Simulation summary

- diffusion of the Al self-interstitial along the Σ7 (321)[-111] symmetric tilt grain boundary in CsCl-type RuAl: r2SCAN meta-GGA (remark: not checked against measurements; the defect's lowest form includes an antisite, and might come apart) segregation energy of the defect from the RuAl lattice interior (negative = trapped at the boundary) -3.90 eV